{"formula": "a-Ga2O3", "case": "O atom (bonded to 3 Ga; 2.65 Å from the defect) (the higher in coupling of 2 such) at an O vacancy holding one H (charge +1; as H on metal; the missing O was bonded to 3 Ga; nearest metals Ga at 1.9 Å, Ga at 1.9 Å, Ga at 2.2 Å, Ga at 3.2 Å and Ga at 3.4 Å)", "xc": "DFT-r2SCAN", "remark": "such values missed their lab check; a learned potential made the glass", "¹⁷O quadrupolar coupling constant C_Q [MHz]": 7.20, "ηQ": 0.15}